{"formula": "CaIn3Pd4Sr2", "sg": "P-4m2", "xc": "r²SCAN", "colour CIELAB (L*)": 81, "colour CIELAB (a*)": 1, "colour CIELAB (b*)": 17, "colour CIELAB (C*)": 17}
{"formula": "Ba2Ag2Al", "sg": "C2/c", "xc": "r²SCAN", "colour CIELAB (L*)": 83, "colour CIELAB (a*)": -3, "colour CIELAB (b*)": 11, "colour CIELAB (C*)": 12}
{"formula": "Pd9PtSb2", "sg": "P4/mmm", "xc": "r²SCAN", "colour CIELAB (L*)": 84, "colour CIELAB (a*)": -1, "colour CIELAB (b*)": 1, "colour CIELAB (C*)": 2}
{"formula": "H4Nb5", "sg": "I4/m", "xc": "r²SCAN", "colour CIELAB (L*)": 78, "colour CIELAB (a*)": 0.00, "colour CIELAB (b*)": 3, "colour CIELAB (C*)": 3}
{"formula": "CaLaTe2", "sg": "P63/mmc", "xc": "r2SCAN+rVV10", "colour CIELAB (L*)": 55, "colour CIELAB (a*)": -6, "colour CIELAB (b*)": -4, "colour CIELAB (C*)": 7}
{"formula": "Pt7Ti", "sg": "I4/mmm", "xc": "r²SCAN", "colour CIELAB (L*)": 86, "colour CIELAB (a*)": 0.00, "colour CIELAB (b*)": 4, "colour CIELAB (C*)": 4}
{"formula": "Ba2NiRhZn6", "sg": "R-3m", "xc": "r²SCAN", "colour CIELAB (L*)": 74, "colour CIELAB (a*)": 2, "colour CIELAB (b*)": 4, "colour CIELAB (C*)": 4}
{"formula": "HfNbPt4", "sg": "C2/m", "xc": "r²SCAN", "colour CIELAB (L*)": 75, "colour CIELAB (a*)": -2, "colour CIELAB (b*)": -2, "colour CIELAB (C*)": 3}